Simulation summary

At the r2SCAN meta-GGA level, an O atom (bonded to 2 In and 1 Zn; 3.36 Å from the defect) at interstitial H (charge -1; as a hydroxyl; nearest metals Ga at 2.5 Å, In at 2.7 Å, Zn at 3.0 Å, In at 3.4 Å and In at 3.5 Å) in a-InGaZnO4 (cooling rate 270 K/ps) (remark: not checked against measurements; a learned potential made the glass; it may ionize in a larger cell; metals trap two of the electrons, and in HSE06 such forms are almost never as stable as charge +1; without the cell's charged background, about 0.2 eV higher per unit of positive charge; with the core hole its sign may differ) shows an O 1s binding energy shift without final-state effects, relative to the O average in the defect-free film of 0.05 eV and a ΔE_B(O 1s, initial state) with respect to the same site in the defect-free cell of 0.24 eV.